Crystal & Space group & Functional & Mean Tl Bader volume [Å3] & Mean Mo Bader volume [Å3] & Mean Cl Bader volume [Å3] \\
\hline
TlMoCl6 & R-3m & r²SCAN+U+rVV10 & 29.8 & 11.2 & 28.2 \\